r²SCAN predicts that V2Ru3Zn (P4/mmm, No. 123) has a C11 of 395 GPa, a C12 of 189 GPa, a C13 of 161 GPa, a C33 of 355 GPa, a C44 of 112 GPa and a C66 of 138 GPa. r²SCAN gives V3Zn4 (P2_1/m, No. 11) a C46 of 12.0 GPa. r²SCAN predicts that CaNi3Zn2 (P6/mmm) has a C11 of 175 GPa, a C12 of 63.1 GPa, a C13 of 85.5 GPa, a C33 of 228 GPa and a C44 of 63.1 GPa. r²SCAN gives Mg2Pd2Au3 (C2/m, No. 12) a C46 of 5.8 GPa. r²SCAN predicts that Y6AsP3S2 (C2/m, No. 12) has a C44 of 89.7 GPa, a C55 of 55.0 GPa, a C66 of 51.1 GPa, a C15 of 18.2 GPa, a C25 of -9.4 GPa and a C35 of -7.1 GPa. r²SCAN predicts that CaGeO3 (P-1, No. 2) has a C24 of 15.7 GPa, a C25 of -1.2 GPa, a C26 of -1.6 GPa, a C34 of 10.5 GPa, a C35 of 1.1 GPa and a C36 of -2.9 GPa. r²SCAN predicts that ordered AgGa0.25Al1.75 (P-3m1, No. 164) has a C11 of 120 GPa, a C12 of 72.9 GPa, a C13 of 83.4 GPa, a C33 of 154 GPa, a C44 of 46.3 GPa and a C14 of -10.1 GPa. r²SCAN gives Co2GaGe2 (P-3m1, No. 164) a C11 of 219 GPa, a C12 of 95.8 GPa, a C13 of 111 GPa, a C33 of 347 GPa, a C44 of 59.0 GPa and a C14 of 10.7 GPa. r²SCAN predicts that AgAuF4 (I4/mcm, No. 140) has a C11 of 63.9 GPa, a C12 of 41.5 GPa, a C13 of 46.1 GPa, a C33 of 79.7 GPa, a C44 of 17.8 GPa and a C66 of 19.2 GPa. r2SCAN+U gives Mn3Fe4V6O24 (P-1) a C44 of 44.4 GPa, a C55 of 40.9 GPa, a C66 of 39.8 GPa, a C14 of -9.0 GPa, a C15 of -11.2 GPa and a C16 of -2.8 GPa. r²SCAN predicts that LuIn3 (Pm-3m) has a C11 of 92.8 GPa, a C12 of 47.2 GPa and a C44 of 26.0 GPa. r2SCAN+rVV10 predicts that ordered Hg0.25Zn0.75Se (Pmn2_1, No. 31) has a C44 of 20.1 GPa, a C55 of 20.2 GPa and a C66 of 22.6 GPa.